Simulation summary

Crystal & Symmetry & Case & Functional & Remark & Result & observed \\
\hline
lithium cadmium antimonide (LiCdSb) & P6$_3$mc & temperature: 300 & PET-OMAD, anharmonic (SCPH) (on a structure that the potential relaxed and DFT didn't) & - & MLIP-based SCPH lowest static phonon frequency of the superlattice at 300 K -10 cm⁻¹; SCPH static frequency of the lowest cell-doubling phonon at 300 K with an MLIP -10 cm⁻¹; SCPH anharmonicity score at 300 K computed with a machine-learned interatomic potential 0.37; lowest temperature of dynamical stability from SCPH with an MLIP 580 K & - \\
LiAgBr2 & I-42d & - & r2SCAN+rVV10 & - & V/N 26.7 Å³ per atom & - \\
sodium holmium titanium oxide (NaHoTi$_2$O$_6$) & Pmn2$_1$ & - & r2SCAN & - & maximum electromechanical coupling coefficient k_t² 20.2 %; maximum longitudinal piezoelectric coefficient d$_{33}$ 51.1 pC/N; maximum longitudinal piezoelectric stress coefficient 5.98 C m⁻²; largest transverse piezoelectric stress coefficient e$_{31}$,f of a film clamped in plane 6.78 C m⁻²; g$_{33}$,max 53.9 mV m/N; (e$_{31}$,f²/ε)_max 54.5 GPa & - \\
barium rhodium boride (BaRh$_2$B$_2$) & I4/mmm & - & r2SCAN, for the best-conducting or the mean polarisation & above a zero of ε1 at 1.28 eV that is too damped to count & lowest plasmon energy for the most conductive or the average polarisation 12.09 eV & - \\
ZrAu$_2$Zn intermetallic & Fm$\bar{3}$m & - & PBEsol & - & magnetic moment per atom 0.00 μB per atom & - \\
TcRh$_5$ intermetallic & P$\bar{6}$m2 & - & PBEsol & - & phonon contribution to the resistivity at T = 300 K along the best-conducting axis 9.22 μΩ cm; electrical resistivity anisotropy ratio (max/min) 2.32; electron-phonon resistivity at 77 K in the Ziman approximation 1.36 μΩ cm; phonon-limited temperature coefficient of resistivity α (300 K) 0.37 % per K; electron mean free time in the Drude model at 300 K 9.1 fs; ħω_p (PBEsol) 6.88 eV & - \\
B$_2$CuIr$_4$ & Immm & - & r2SCAN & - & E$_{form}$ -0.12 eV atom⁻¹ & - \\
Sm2Ti2O7 & Fd-3m & - & r2SCAN & 4f levels left out & calculated band gap E$_g$ 3.29 eV & band gap = 3.5 eV \\
GeF3 & P21 & - & r2SCAN, at 0 K, by one route & - & P$_{sp}$ 20.6 μC cm⁻² & - \\
barium hafnium oxide (Ba$_2$HfO$_4$) & I4/mmm & - & r2SCAN+rVV10 & - & V/N 16.5 Å³ per atom & - \\
Hg$_3$SiF$_6$ & C2/m & - & rev-vdW-DF2 & - & magnetic moment per atom 0.00 μB per atom & - \\
SrPtSn intermetallic & Pnma & - & r2SCAN+rVV10 & - & magnetic moment per atom 0.00 μB per atom & - \\
MgIrH3 & P-3m1 & - & r2SCAN & - & mass per unit volume 7.68 g/cm^3; energy of cohesion 3.29 eV atom⁻¹; DOS at the Fermi level 0.267 per eV per atom & - \\
CsTa(PO4)2 & C2/m & - & r2SCAN & - & ε$_s$ 8.6 & - \\
Ta$_2$SiCS$_4$ & P$\bar{3}$m1 & - & r2SCAN+rVV10 & - & V/N 16.6 Å³ per atom & - \\
InAlSiO$_4$ & R3c & - & r2SCAN & - & V/N 16.6 Å³ per atom & - \\